r²SCAN predicts that the (110) ordered SnS0.5SeTe0.5 surface (Imm2) (film thickness 16.3 Å) has an electronic DOS in a window of about ±0.2 eV centered on the Fermi energy of 0.213 states/eV per atom.
optB88-vdW gives a neutral vacancy on the platinum sublattice (9-fold site) in Pt2GeSi2 (P-1) (30 atoms per supercell) an electronic DOS in a window of about ±0.4 eV centered on the Fermi energy of 0.347 states/eV per atom.
HSE gives ullmannite-type IrSbSe a theoretical maximum gap around the Fermi energy of 1.933 eV and a theoretical E_LUMO − E_HOMO of 1.933 eV.
r²SCAN+SOC predicts that a neutral vacancy on the gold sublattice in Au4Ag4Sn (I4/mmm) (27-atom supercell, referenced to the pure elements) (remark: doubtful: it includes the strain energy of another functional's geometry) has a formation energy E_f of 0.59 eV.
GGA-PBEsol gives the (11-20) TiTaW surface (P3m1) (film thickness 6.8 Å) a WF of 4.77 eV.
GAM gives the (100) ordered Ga0.2Al0.8P0.4As0.6 surface (I-4m2) (film thickness 5.9 Å) a CBM depth below vacuum of 4.74 eV.
SevenNet-l3i5 (machine-learned potential) predicts that a neutral vacancy on the sulfur sublattice (site 3 of 4) in VMo2TaS8 (Imm2) (24-atom supercell, referenced to the pure elements) (remark: doubtful: it includes the strain energy of another functional's geometry) has a formation energy E_f of 2.61 eV.
r²SCAN predicts that a palladium substitutional on silicon (site 1 of 2) in silica (SiO2) (C2/m) (on 1 of 12 sublattice sites) has a lattice parameter a of 12.16 Å, a lattice parameter b of 8.614 Å, a c lattice constant of 4.960 Å, an average bond length at the dopant site (4 nearest neighbors) of 1.921 Å and a per-atom volume change ΔV/V0 of 2.254 %.